With HSE06 on r2SCAN geometries, we obtain for an In atom (bonded to 6 O; 3.74 Å from the defect) at interstitial H (charge +1; as a hydroxyl; nearest metals Ga at 2.4 Å, Zn at 2.4 Å, Zn at 2.6 Å, In at 2.6 Å and In at 2.7 Å) in a-In–Ga–Zn–O with cation ratio In:Ga:Zn = 3:2:1 (remark: such values missed their lab check, which had only other elements; a learned potential made the glass) a quadrupole coupling C_Q of ¹¹⁵In of -180 MHz. Calculations on the entrance-channel complex of the gas-phase AlCl3 + CH3CH2OH → Al(CH3CH2O)Cl2 + HCl protolysis (in the singlet electronic state) with ωB97X-D3(BJ) yield a H-Cl distance (bond that the reaction forms) of 2.74 Å and a H-Cl Mayer bond order (bond that the reaction forms) of 0.00. With HSE06 ΔSCF on r2SCAN+rVV10 geometries, we obtain for a surface Hf atom (bonded to 4 O, and to 2 O of the adsorbate; 0.8 Å below the adsorbate-free surface's top heavy atom) beside intact adsorbed Mo(CO)6 on clean m-HfO2(001) (at a coverage of 0.95/nm²) (remark: its lab check passed, but had no case like this; the surface is metastable, as it has a lower form; its calibration, in a metal, may not carry over; a bond of the surface opens; less sure, as electrons probably drifted into a level that the hole pulls down; less sure for a transition metal in a compound) a core-level Hf 4f7/2 binding energy (from the vacuum level of the adsorbate-free surface, calibrated to one measured line) of 22.30 eV. With harmonic transition-state theory on rev-vdW-DF2, we obtain for CH2CHCH2(ads) → CH2CHCH(ads) + H(ads) on Ni-terminated δ-Ni2Si(100) (axes b < a < c), Si-precovered at 11.5 nm⁻² (A = 1.05 nm²) (remark: this method missed its lab check on clean surfaces' barriers; the surface itself rearranges; the layer rearranges into a higher form than its reference, and a lower one may exist; the barrier may be too high, as the path starts above the reactants' lowest state) a log10 of the backward rate constant in s⁻¹ (300 °C, per site at unit coverages) of 3.0. With HSE06 hybrid DFT, we obtain for a Cr substitutional on Al in wurtzite AlN (charge +2, spin 1/2, about Cs symmetry, nucleus: N with 1 Cr at 1.79 Å and 3 Al at 1.97 to 2.03 Å, 1.79 Å from the atom with the most spin) a principal ¹⁴N hyperfine value (smallest in size) of -0.50 MHz, a principal ¹⁴N hyperfine value (middle in size) of -6.72 MHz, a principal ¹⁴N hyperfine value (largest in size) of -7.99 MHz and a core-polarization part of the isotropic ¹⁴N hyperfine coupling of 2.33 MHz. With r2SCAN+rVV10, we obtain for the reaction Si-H + H2S → Si-SH + H2 of one molecule with one Si-H bond in a-Si:H with 10 at.% H (H12Si108 model) (at one 1.5 Å bond picked as typical, with the attacked Si bonded to 1 H and 3 Si, and the leaving H to 1 Si, with the molecule beside it, before it reacts) (remark: a learned potential made the glass; other bonds change too) a distance from the attacked Si to the leaving H of 1.50 Å, a distance from the attacked Si to the molecule's S of 5.81 Å, a distance from the molecule's S to the transferred H of 1.36 Å and a distance from the leaving H to the transferred H of 4.59 Å. With HSE06 ΔSCF, we obtain for an O atom (bonded to 3 Hf at 2.03 to 2.12 Å; 2.4 Å from the defect's centre; 3.2 Å into the amorphous HfO2 from the interface) at an O vacancy (charge 0; 5.5 Å into the amorphous HfO2 from the interface) in a stack of amorphous HfO2 on amorphous In3GaZn2O8 (remark: atoms' shifts narrowly missed their lab check; one small model of the interface) a core-level O 1s binding-energy shift (relative to the mean line inside the amorphous HfO2 without the defect) of -0.13 eV. Calculations on an O atom (of a hydroxyl; neighbours Zn at 2.11 Å (which has 4 O), In at 2.35 Å (6 O), In at 2.44 Å (6 O); H at 0.972 Å; 0.97 Å from the defect) at interstitial H (charge +1; as a hydroxyl; nearest metals Zn at 2.4 Å, In at 2.8 Å, In at 2.8 Å, In at 2.9 Å and In at 3.2 Å) in amorphous In-Zn oxide (In:Zn = 2:1) with LAK ΔSCF on r2SCAN geometries (remark: a learned potential made the glass; without the cell's charged background, about 0.2 eV higher per unit of positive charge) yield a core-level O 1s binding-energy shift (relative to its element's mean in the defect-free film) of 2.04 eV. Calculations on an O atom (bonded to 2 Ga and 1 Zn at 1.80 to 2.37 Å) in a-In–Ga–Zn–O with cation ratio In:Ga:Zn = 2:3:1 (melt-quench model no. 3, without defects) with LAK on r2SCAN geometries (remark: such values missed their lab check; a learned potential made the glass; the sign means little, as η is near 1) yield a quadrupole coupling C_Q of ¹⁷O of -3.28 MHz. Calculations on a Ga atom (bonded to 5 O at 1.83 to 2.17 Å) in amorphous Ga2O3 (defect-free, quenched sample 8) with r2SCAN with semicore states (remark: such values missed their lab check; a learned potential made the glass; the sign means little, as η is near 1) yield a quadrupole coupling C_Q of ⁷¹Ga of -20.8 MHz. With CCSD(T)//ωB97X-D3(BJ), we obtain for the gas-phase dissociative electron attachment e⁻ + SbCl2(NHtBu) → SbCl(NHtBu) + Cl⁻ (remark: not checked against measurements) a thermochemical threshold energy at 0 K of -0.03 eV. Calculations on Me-amd* + HCOOH* → HMe-amd* + HCOO* on the Co(0001) surface (HMe-amd: N,N'-dimethylacetamidine, Me-amd: N,N'-dimethylacetamidinate) with rev-vdW-DF2 yield a O-H distance in the transition state (breaking bond) of 1.16 Å, a N-H distance in the transition state (forming bond) of 1.38 Å, a magnitude of the transition state's imaginary frequency (rigid slab) of 710 cm-1, a net Bader charge on the adsorbate in the transition state of -0.63 e and a zero-point correction to the forward barrier of -0.08 eV. Calculations on a Li substitutional on Zn neighboring a N substitutional on O in InGaZnO4 (P2/m) (ordered cations, at the O site with nearest neighbours 2 Ga + 2 Zn (d_avg = 2.03 Å), spin moment 1 μB in the +1 charge state and 0 μB in the 0 charge state) with r2SCAN meta-GGA (remark: one charge is never the lowest (negative U); the spin is unsure) yield a mass-weighted displacement ΔQ between the charge states (+1/0) of 3.09 amu^½ Å and a largest displacement of an atom between the charge states (+1/0) of 0.15 Å. Calculations on solid Mn(C7H11)(CO)3 (C7H11 has SMILES C=C(C)[CH-]C(=C)C) (crystalline molecular solid, P21/m symmetry, primitive-cell Z = 2) with r2SCAN+rVV10//rev-vdW-DF2 (remark: the same calculation in rev-vdW-DF2 missed its lab check on differences between like compounds; melting and decomposition are ignored) yield a log10 of the vapor pressure in Pa (0 °C) of -2.0, a log10 of the vapor pressure in Pa (25 °C) of -0.5, a log10 of the vapor pressure in Pa (50 °C) of 0.7, a log10 of the vapor pressure in Pa (100 °C) of 2.7 and a sublimation temperature at a vapor pressure of 1 Torr of 357 K. With harmonic transition-state theory on r2SCAN+rVV10//rev-vdW-DF2, we obtain for the reaction Co(acac)2* → Co(CH3C(O)CHC(CH2)O)(acac)* + H* on Co/Si-terminated CoSi(100) precovered with 3.8 I per nm² (1.56 nm² cell, acac: acetylacetonate) (remark: the same calculation in rev-vdW-DF2 missed its lab check on clean surfaces' barriers; the energy of spin polarization is rev-vdW-DF2's; a pose with a barely broken bond is lower; an adsorbed state may be short-lived; the barrier may be too high, as the path starts above the reactants' lowest state; the search may have missed a lower arrangement of the layer; the slab's lower magnetic state isn't used; may be too fast, as any rise to the separated fragments isn't counted; may be bound too weakly, as this method favours another spin) a log10 of the forward rate constant in s⁻¹ (200 °C) of 1.3, a log10 of the forward rate constant in s⁻¹ (300 °C) of 3.1 and a log10 of the forward rate constant in s⁻¹ (400 °C) of 4.4. Calculations on a C atom (in C5HF6O2, which has no bond to the surface; bonded to H and 2 C) of reacted hexafluoroacetylacetone (enol) (split into C5HF6O2 (with no bond to the surface) and H (on N)) on GaN(0001) with 75% NH2 and 25% NH3 on the top-layer Ga sites (at a coverage of 0.95/nm²) with HSE06 ΔSCF on r2SCAN+rVV10 geometries (remark: not checked against measurements; the slab has an unscreened polarization field; other products may be lower) yield a core-level C 1s binding-energy shift (relative to C bonded to H and 2 C in gaseous Hhfac) of -3.48 eV.